Calculated properties

Q: What does PET-OMAD-S (machine-learned potential) give for hcp Al (P63/mmc)?
A: The frequency of the lowest Γ-point optical mode (negative values denote imaginary frequencies) is 144.4 1/cm.

Task: estimate the MACE-MPA-0 (machine-learned potential) result for GaAlSc2P4 (P3m1).
Answer: frequency of the lowest Γ-point optical mode (negative values denote imaginary frequencies) 18.14 1/cm

Q: What does GGA-PBEsol give for AlGa2P2Sb (Imm2) (on the lattice of Ga2AlAs2Sb)?
A: The frequency of the lowest Γ-point optical mode (negative values denote imaginary frequencies) is 72.37 1/cm.

Task: estimate the Stillinger-Weber (force field) result for Hg5ZnTe6 (P31m).
Answer: frequency of the lowest Γ-point optical mode (negative values denote imaginary frequencies) 40.14 1/cm

Task: estimate the DFT-LDA result for Pt2Ti2GeSi (P-4m2).
Answer: frequency of the lowest Γ-point optical mode (negative values denote imaginary frequencies) 114.6 1/cm

Task: estimate the DFT-LDA result for WO3 (Pm-3m) (+1.6% biaxial strain in the (110) plane) (remark: doubtful).
Answer: frequency of the lowest Γ-point optical mode (negative values denote imaginary frequencies) -375.4 1/cm

Task: estimate the EAM (force field) result for B2 MgAg (Pm-3m) (-1.5% uniaxial strain along [110]).
Answer: frequency of the lowest Γ-point optical mode (negative values denote imaginary frequencies) 223.4 1/cm

Task: estimate the PET-OMat-S (machine-learned potential) result for VBGe2 (R3m).
Answer: frequency of the lowest Γ-point optical mode (negative values denote imaginary frequencies) 75.92 1/cm